DFT results

Crystal  Space group  Case  Functional  Remark  Result
Rb$_{2}$CrF$_{6}$  Fm$\bar{3}$m  +3% biaxial strain in the (001) plane, other dimensions held  DFT-PBEsol  doubtful: the average over energy may be far from the value at the Fermi level itself, and can even change the other way  density of states within about 0.2 eV of the Fermi level 0.835 states/eV per atom
TiCrC$_{2}$  R$\bar{3}$m  +1.5% biaxial strain in the (0001) plane  DFT-PBEsol  -  density of states within about 0.2 eV of the Fermi level 0.553 states/eV per atom; mean Fermi velocity 2.673 10⁵ m/s; energy relative to the unstrained cell 7.685 meV/atom; mean in-plane stress, positive in tension 8.974 GPa
Ru2B3  P63/mmc  -  DFT-PBEsol  -  density of states within about 0.2 eV of the Fermi level 0.200 states/eV per atom
CoPdSi$_{2}$  P4mm  -  DFT-PBE  doubtful  density of states within about 0.2 eV of the Fermi level 0.465 states/eV per atom
NbCrN2  P4/mmm  -3% uniaxial strain along [100]  DFT (LDA)  -  density of states within about 0.2 eV of the Fermi level 0.456 states/eV per atom; mean Fermi velocity 5.843 10⁵ m/s; spin polarisation near the Fermi level 0.94 %; largest spin moment on one atom 1.951 μB
Sn$_{2}$GeSi  Pmm2  +1% biaxial strain in the (001) plane, other dimensions held  WC  -  density of states within about 0.2 eV of the Fermi level 0.061 states/eV per atom
MoReS$_{4}$  -  freestanding sheet, -0.8% biaxial strain in its plane  LDA+SOC  doubtful: the average over energy may be far from the value at the Fermi level itself, and can even change the other way  density of states within about 0.2 eV of the Fermi level 0.509 states/eV per atom
MgLi2  Fd-3m  +2% biaxial strain in the (001) plane  DFT (LDA)  -  density of states within about 0.2 eV of the Fermi level 0.521 states/eV per atom; energy relative to the unstrained cell 2.541 meV/atom; mean in-plane stress, positive in tension 0.944 GPa
HfTaCN  R3m  -  PBEsol+SOC  -  density of states within about 0.2 eV of the Fermi level 0.286 states/eV per atom; mean Fermi velocity 7.857 10⁵ m/s
HfTaSi$_{2}$  P4/mmm  -  rev-vdW-DF2  -  density of states within about 0.2 eV of the Fermi level 0.507 states/eV per atom; mean Fermi velocity 5.093 10⁵ m/s
SnCdSeTe  -  freestanding sheet, on the lattice of SnGeSeTe  WC  -  density of states within about 0.2 eV of the Fermi level 0.175 states/eV per atom
Pb2TiMoO6  Fm-3m  -  DFT (LDA)  -  density of states within about 0.2 eV of the Fermi level 0.405 states/eV per atom